First-principles data

When B2 ruthenium aluminide is calculated with r²SCAN, the net magnetic moment μ is 0.00 Bohr magnetons per atom.
We ran PBE on NbMnRh6 [Fm-3m] and found that its net magnetic moment μ is 0.31 Bohr magnetons per atom.
When CuZnPS4 [I-4] is calculated with HSE06, the net magnetic moment μ is 0.00 Bohr magnetons per atom.
When Ti2Ga [P6_3/mmc] is calculated with r2SCAN+rVV10 (remark: the magnetic order is undecided), the net magnetic moment μ is 0.21 Bohr magnetons per atom.
When Ba2B3S6Cl [R32] is calculated with HSE06, the net magnetic moment μ is 0.00 Bohr magnetons per atom.
We ran r2SCAN+rVV10 on Lu2AgBiTe2 [P-3m1] and found that its net magnetic moment μ is 0.00 Bohr magnetons per atom.
We ran HSE06+D3 on alpha-titanium nitride iodide [Pmmn] and found that its net magnetic moment μ is 0.00 Bohr magnetons per atom.
When Zr3TiN4 [Pm-3m] is calculated with PBEsol, the net magnetic moment μ is 0.00 Bohr magnetons per atom.